Computed values

orthorhombic Sr₂SiO₄ (010) (space group Fddd) (10.2 Å thick) was studied in r²SCAN+D3(BJ)-ATM, where its surface energy equals 1.33 J/m2.

monoclinic MgY₂HfO₆ (010) (space group P2₁/c) (11.3 Å thick) was studied in DFT (PBEsol), where its surface energy equals 1.41 J/m2.

The (100) surface of GeSiCSn (space group Pmm2) (9.0 Å film) was studied in r²SCAN+SOC (remark: doubtful: it includes the strain energy of another functional's geometry), where its surface energy equals 0.93 J/m2.

tetragonal Ir₈Cu (110) (space group I4/mmm) (22.9 Å thick) was studied in PET-OMAD-S (machine-learned potential), where its surface energy equals 3.04 J/m2.

Within vdW-DF-C09, tetragonal YTi₂Co₃ (110) (space group P4/mmm) (4.2 Å thick) (remark: doubtful: it includes the strain energy of another functional's geometry) is found to have a surface energy of 1.96 J/m2.

Within DFT (r2SCAN), hexagonal Mg₂RuIn (0001) (space group P6₃/mmc) (4.2 Å thick) is found to have a surface energy of 1.05 J/m2.

Within DFT (r2SCAN), tetragonal LaIr₂In₂ (100) (space group I4/mmm) (4.3 Å thick) is found to have a surface energy of 1.06 J/m2.

Within hybrid DFT (HSE06), rhombohedral BaRh₂Zn (112̄0) (space group R3m) (8.7 Å thick) (remark: doubtful: it includes the strain energy of another functional's geometry) is found to have a surface energy of 1.11 J/m2.

Within hybrid DFT (HSE06), tetragonal Zn₃Al (110) (space group P4/mmm) (7.8 Å thick) (remark: doubtful: it includes the strain energy of another functional's geometry) is found to have a surface energy of 0.91 J/m2.

orthorhombic Ga₂AlN₃ (110) (space group C222₁) (12.7 Å thick) was studied in mBEEF (remark: doubtful: it includes the strain energy of another functional's geometry), where its surface energy equals 3.52 J/m2.

Within SevenNet-0 (machine-learned potential), orthorhombic Ba₃Al₂Ge₂ (100) (space group Immm) (6.5 Å thick) is found to have a surface energy of 0.52 J/m2.

Within DFT (r2SCAN), rhombohedral HCoO₂ (101̄0) (space group R3̄m) (4.9 Å thick) is found to have a surface energy of 2.75 J/m2.

Within DFT (PBEsol), orthorhombic ordered WSi₁.₅Ge₀.₅ (010) (space group Amm2) (9.1 Å thick) is found to have a surface energy of 2.35 J/m2.

The (110) surface of K3In2Br5 (space group I4/mmm) (9.8 Å film) was studied in DFT (PBEsol), where its surface energy equals 0.10 J/m2.

orthorhombic Sc₃Cu (010) (space group Immm) (4.8 Å thick) was studied in DFT (PBEsol), where its surface energy equals 1.22 J/m2.

Within DFT (r2SCAN), orthorhombic KZrF₅ (001) (space group Immm) (9.1 Å thick) is found to have a surface energy of 0.17 J/m2.

Within DFT (PBEsol), tetragonal Sc₃Se (100) (space group I4̄) (11.0 Å thick) is found to have a surface energy of 1.22 J/m2.

tetragonal Ta₂MoO₆ (001) (space group P4₂/mnm) (8.5 Å thick) was studied in HSE12s+SOC, where its surface energy equals 2.48 J/m2.

monoclinic SrHOBr (010) (space group C2/m) (4.2 Å thick) was studied in r²SCAN+D3(BJ), where its surface energy equals 0.48 J/m2.

Within DFT (r2SCAN), tetragonal LaRhNiSnSb (100) (space group P4/nmm) (8.8 Å thick) is found to have a surface energy of 1.07 J/m2.

orthorhombic Hf₃SiN (110) (space group Cmcm) (9.6 Å thick) was studied in DFT (PBEsol), where its surface energy equals 2.55 J/m2.

The (001) surface of Ti2Te3 (space group C2/m) (17.3 Å film) was studied in r²SCAN+SOC (remark: doubtful: it includes the strain energy of another functional's geometry), where its surface energy equals 0.32 J/m2.

Within DFT (PBEsol), the (100) surface of LaPtAlSi2 (space group I4mm) (8.7 Å film) is found to have a surface energy of 1.18 J/m2.

tetragonal MoRhPt (110) (space group I4mm) (7.7 Å thick) was studied in hybrid DFT (HSE06) (remark: doubtful: it includes the strain energy of another functional's geometry), where its surface energy equals 2.75 J/m2.